Within r²SCAN, an In atom (neighbours O at 2.12, 2.15 and 2.17 Å; H at 1.78 Å; nearest metal Ga at 3.34 Å; 1.78 Å from the defect) at an O vacancy with one H 2.6 Å away (charge 0; as H on metal; the missing O was bonded to 4 In; the metals nearest to the vacant site are In at 2.1 Å, In at 2.2 Å, In at 2.6 Å, In at 2.7 Å and Ga at 3.6 Å) in amorphous InGaZnO4 of low density (5.53 g/cm³) (remark: not checked against measurements; a learned potential made the glass; this method's Ga and In couplings were 30 to 70% too small in two measured radicals; the isotropic part lacks core polarization; this form is never the stable one in HSE06) is found to have an isotropic part of the ¹¹⁵In hyperfine tensor of 633 MHz, a ¹¹⁵In A-tensor principal value (smallest by absolute value) of 567 MHz, a principal ¹¹⁵In hyperfine coupling constant of intermediate magnitude of 567 MHz and a largest-magnitude eigenvalue of the In-115 hyperfine matrix of 766 MHz.

Within r²SCAN, an In atom (neighbours O at 2.10, 2.11, 2.13, 2.21 and 2.29 Å; nearest metal Zn at 3.19 Å; 4.59 Å from the defect) at an O vacancy holding one H (charge 0; as H on metal; the missing O was bonded to 1 Ga and 3 Zn; nearest metals Zn at 1.5 Å, Zn at 1.9 Å, Zn at 2.3 Å, Ga at 2.5 Å and In at 3.6 Å) in amorphous multicomponent oxide with In, Ga and Zn cations in a mole ratio of 1:3:6 (remark: not checked against measurements; a learned potential made the glass; it may ionize in a larger cell; this method's Ga and In couplings were 30 to 70% too small in two measured radicals; the isotropic part lacks core polarization; this form is never the stable one in HSE06) is found to have an isotropic part of the ¹¹⁵In hyperfine tensor of 197 MHz, a ¹¹⁵In A-tensor principal value (smallest by absolute value) of 192 MHz, a principal ¹¹⁵In hyperfine coupling constant of intermediate magnitude of 192 MHz and a largest-magnitude eigenvalue of the In-115 hyperfine matrix of 206 MHz.